Q: What does r²SCAN give for Na2CdSiS4 [I-4, #82]?
A: The electrons per atom (filled shells, Cd 4d) is 10, the band centre from the valence band top (filled shells, Cd 4d) is -7.42 eV, the electrons per atom (filled shells, Si 3p) is 2.2, the electrons per atom (filled shells, S 3p) is 5.0 and the band centre from the valence band top (filled shells, S 3p) is -1.72 eV.

Task: estimate the r2SCAN+rVV10 result for vanadium diselenide [R-3m, #166].
Answer: electrons per atom (filled shells, V 3d) 3.8, band centre from the Fermi level (filled shells, V 3d) -2.52 eV, electrons per atom (filled shells, Se 4p) 4.4 and band centre from the Fermi level (filled shells, Se 4p) -3.26 eV

Q: What does r²SCAN give for La9B3C6I5 [Pmmn, #59]?
A: The electrons per atom (filled shells, La 5d) is 2.0, the band centre from the Fermi level (filled shells, La 5d) is -3.22 eV, the electrons per atom (filled shells, La 4f) is 0.2, the band centre from the Fermi level (filled shells, La 4f) is -2.84 eV, the electrons per atom (filled shells, B 2p) is 2.2 and the electrons per atom (filled shells, C 2p) is 3.1.

Q: What does r²SCAN give for Li2LaAlH8 [P-1, #2]?
A: The electrons per atom (filled shells, La 5d) is 1.9, the band centre from the valence band top (filled shells, La 5d) is -2.69 eV, the electrons per atom (filled shells, La 4f) is 0.2, the band centre from the valence band top (filled shells, La 4f) is -1.37 eV, the electrons per atom (filled shells, Al 3p) is 2.1 and the band centre from the valence band top (filled shells, Al 3p) is -3.86 eV.

Task: estimate the r2SCAN+rVV10 result for Ce4GePo3 [I4/mmm, #139].
Answer: electrons per atom (filled shells, Ce 5d) 2.0, band centre from the Fermi level (filled shells, Ce 5d) -2.71 eV, electrons per atom (filled shells, Ce 4f) 1.2, band centre from the Fermi level (filled shells, Ce 4f) -0.69 eV, electrons per atom (filled shells, Ge 4s) 1.4 and band centre from the Fermi level (filled shells, Ge 4s) -7.77 eV

Q: What does r2SCAN+rVV10 give for C18H14AuCl2PS [P-1, #2]?
A: The electrons per atom (filled shells, Au 5d) is 9.1, the band centre from the valence band top (filled shells, Au 5d) is -3.62 eV, the electrons per atom (filled shells, C 2p) is 3.1, the electrons per atom (filled shells, P 3p) is 2.7, the electrons per atom (filled shells, H 1s) is 0.7 and the band centre from the valence band top (filled shells, H 1s) is -5.25 eV.

Task: estimate the r2SCAN+rVV10 result for BaZr2Bi2 [I4/mmm, #139].
Answer: electrons per atom (filled shells, Ba 5p) 6.0, band centre from the Fermi level (filled shells, Ba 5p) -14.04 eV, electrons per atom (filled shells, Zr 4d) 3.1, band centre from the Fermi level (filled shells, Zr 4d) -1.44 eV, electrons per atom (filled shells, Bi 6s) 1.7 and band centre from the Fermi level (filled shells, Bi 6s) -10.89 eV

Q: What does r²SCAN give for Pd4AgSe [P21/m]?
A: The electrons per atom (filled shells, Pd 4d) is 9.3, the band centre from the Fermi level (filled shells, Pd 4d) is -2.41 eV, the electrons per atom (filled shells, Ag 4d) is 9.9, the band centre from the Fermi level (filled shells, Ag 4d) is -4.03 eV, the electrons per atom (filled shells, Se 4p) is 4.2 and the band centre from the Fermi level (filled shells, Se 4p) is -4.75 eV.